Calculated properties

r²SCAN predicts that the (10-10) surface of La3RhAl3Ge2 (P-62m) (18.7 Å film) has a N(E) within ~0.2 eV of EF of 0.434 states/eV per atom.
r²SCAN gives the (11-20) surface plane of rhombohedral ZnMoF6 (#148) (7.8 Å film) a specific surface energy of 0.6 J/m2.